Computed values

clean Rh(111), surface Rh atom (bonded to 9 Rh, and to Cl of the adsorbate; level with the adsorbate-free surface's top heavy atom; one of 6 alike) beside reacted WOCl4 (split into Cl2OW (on Rh) and 2 × Cl (on Rh)), coverage 1.01 per nm² by r²SCAN on r²SCAN+rVV10 geometries (remark: other products may be lower) => initial-state Bader charge of Rh (no core hole) 0.09 e, Bader charge on core-ionised Rh, counting the hole's positive charge -0.04 e, range of initial-state Rh 3d5/2 core-level shifts among like atoms (max − min) 0.12 eV